{"compound": "Fe₃CoPt₆", "space_group": "No. 11", "method": "DFT (r2SCAN)", "volume magnetization μ_0M [T]": 1.18, "degree of spin polarisation at the Fermi energy [%]": -45}